Compound, Space group, System, Functional, Remark, Result
Fe5AgGe2, Pn-3m, long dopant–dopant distance, PBEsol+DMFT, -, max. long-lived d moment (PM state) 2.503 Bohr magnetons; max. instantaneous d moment 2.704 Bohr magnetons
FePtCu2, P4mm, -, PBEsol+DMFT, -, max. long-lived d moment (PM state) 2.413 Bohr magnetons; max. instantaneous d moment 2.675 Bohr magnetons
CaCuF6, R-3, "neutral Ca vacancy, 32-atom cell", PBEsol+DMFT, -, max. long-lived d moment (PM state) 1.387 Bohr magnetons; max. instantaneous d moment 1.501 Bohr magnetons
Cr4AgZnS8, I-4m2, "neutral Zn-on-Cr antisite, 28-atom cell", PBEsol+DMFT, -, max. long-lived d moment (PM state) 2.996 Bohr magnetons; max. instantaneous d moment 3.243 Bohr magnetons
TlGeVCl6, P312, -, PBEsol+DMFT, -, max. long-lived d moment (PM state) 2.015 Bohr magnetons; max. instantaneous d moment 2.241 Bohr magnetons
D03 triiron aluminide, -, "Hg_Al, on 1 of 8 sublattice sites", PBEsol+DMFT, -, max. long-lived d moment (PM state) 2.344 Bohr magnetons; max. instantaneous d moment 2.629 Bohr magnetons
SrNiGe2, Cmcm, -, PBEsol+DMFT, -, max. long-lived d moment (PM state) 0.045 Bohr magnetons; max. instantaneous d moment 0.975 Bohr magnetons; quasiparticle mass enhancement 1.127
Fe5Ir, Cmmm, "(010) surface, 8.6 Å film", PBEsol+DMFT, -, max. long-lived d moment (PM state) 2.804 Bohr magnetons; max. instantaneous d moment 2.950 Bohr magnetons
Fe11Co, P-6m2, -, PBEsol+DMFT, -, max. long-lived d moment (PM state) 0.453 Bohr magnetons; max. instantaneous d moment 1.883 Bohr magnetons
zircon-type LuVO4, I41/amd, -, PBEsol+DMFT, -, max. long-lived d moment (PM state) 0.035 Bohr magnetons; max. instantaneous d moment 1.476 Bohr magnetons
iron, P6/mmm, "(11-20) surface, 9.5 Å slab", PBEsol+DMFT, -, max. long-lived d moment (PM state) 1.603 Bohr magnetons; max. instantaneous d moment 2.323 Bohr magnetons; quasiparticle mass enhancement 2.652
α-sodium metavanadate, C2/c, "F_O (2-fold site), on 1 of 24 sublattice sites", PBEsol+DMFT, -, max. long-lived d moment (PM state) 0.986 Bohr magnetons; max. instantaneous d moment 1.621 Bohr magnetons
Ni3AgSn2Sb, Cm, "(010) surface, 6.2 Å film", PBEsol+DMFT, -, max. long-lived d moment (PM state) 0.083 Bohr magnetons; max. instantaneous d moment 0.970 Bohr magnetons; quasiparticle mass enhancement 1.281
MnAg3Pt5, Imm2, -, PBEsol+DMFT, -, max. long-lived d moment (PM state) 3.998 Bohr magnetons; max. instantaneous d moment 4.091 Bohr magnetons
CsCl-type rhodium aluminide, -, "Ru_Al, 12.5% Ru substitution", PBEsol+DMFT, -, max. long-lived d moment (PM state) 1.260 Bohr magnetons; max. instantaneous d moment 1.872 Bohr magnetons
RhSeI, P21/m, "sheet, 1 layer", PBEsol+DMFT, -, max. long-lived d moment (PM state) 0.000 Bohr magnetons; max. instantaneous d moment 1.159 Bohr magnetons
Mn3AlB4, Pmmm, "C_B (8-fold site), on 1 of 16 sublattice sites", PBEsol+DMFT, -, max. long-lived d moment (PM state) 1.424 Bohr magnetons; max. instantaneous d moment 2.244 Bohr magnetons
Ta2RuNiSi2, R3m, -, PBEsol+DMFT, -, max. long-lived d moment (PM state) 0.000 Bohr magnetons; max. instantaneous d moment 1.453 Bohr magnetons
CdCoC2O6, R-3, "neutral C_Cd, 40-site supercell", PBEsol+DMFT, -, max. long-lived d moment (PM state) 2.900 Bohr magnetons; max. instantaneous d moment 2.920 Bohr magnetons
Cs3CoH6, Fm-3m, -, PBEsol+DMFT, -, max. long-lived d moment (PM state) 0.029 Bohr magnetons; max. instantaneous d moment 1.172 Bohr magnetons
Fe5Co6In, C2/m, -, PBEsol+DMFT, -, max. long-lived d moment (PM state) 2.518 Bohr magnetons; max. instantaneous d moment 2.741 Bohr magnetons
V4GeSiN2, P-6m2, "neutral V vacancy (site 2 of 2), 32-atom cell", PBEsol+DMFT, -, max. long-lived d moment (PM state) 0.259 Bohr magnetons; max. instantaneous d moment 1.844 Bohr magnetons
VRhAs, Pnma, "(100) surface, 12.1 Å slab", PBEsol+DMFT, -, max. long-lived d moment (PM state) 1.044 Bohr magnetons; max. instantaneous d moment 2.151 Bohr magnetons; quasiparticle mass enhancement 1.740
NiHfAs2, -, "slab cut parallel to the (001) plane, roughly 13 angstroms thick, using the ordered phase's crystallographic axes, outermost arsenic atoms replaced by antimony", PBEsol+DMFT, -, max. long-lived d moment (PM state) 0.040 Bohr magnetons; max. instantaneous d moment 0.998 Bohr magnetons; quasiparticle mass enhancement 1.101
CoAuSn4, P4/mmm, -, PBEsol+DMFT, -, max. long-lived d moment (PM state) 0.156 Bohr magnetons; max. instantaneous d moment 1.363 Bohr magnetons; quasiparticle mass enhancement 1.198
MnPtSe4, C2/m, "Cr_Mn, on 1 of 6 sublattice sites", PBEsol+DMFT, not the ground state, max. long-lived d moment (PM state) 3.465 Bohr magnetons; max. instantaneous d moment 3.667 Bohr magnetons
IrAlF6, R-3, "Mn_Ir, on 1 of 4 sublattice sites", PBEsol+DMFT, -, max. long-lived d moment (PM state) 4.850 Bohr magnetons; max. instantaneous d moment 4.864 Bohr magnetons
FeCo2Al8, Immm, "neutral Co vacancy, 33-atom cell", PBEsol+DMFT, not the ground state, max. long-lived d moment (PM state) 0.639 Bohr magnetons; max. instantaneous d moment 1.741 Bohr magnetons
Rh2Co3, P-6m2, -, PBEsol+DMFT, -, max. long-lived d moment (PM state) 0.865 Bohr magnetons; max. instantaneous d moment 1.676 Bohr magnetons
Mn2Fe2PdNi3, P4/mmm, -, PBEsol+DMFT, -, max. long-lived d moment (PM state) 3.361 Bohr magnetons; max. instantaneous d moment 3.551 Bohr magnetons
Sr2GdRuO6, P21/c, -, PBEsol+DMFT, not the ground state, max. long-lived d moment (PM state) 2.415 Bohr magnetons; max. instantaneous d moment 2.719 Bohr magnetons
ZrMnGe, -, "(001) film, about 14 Å thick (on the ordered crystal's own axes), with Hf for the outermost Zr", PBEsol+DMFT, -, max. long-lived d moment (PM state) 0.899 Bohr magnetons; max. instantaneous d moment 2.116 Bohr magnetons; quasiparticle mass enhancement 1.956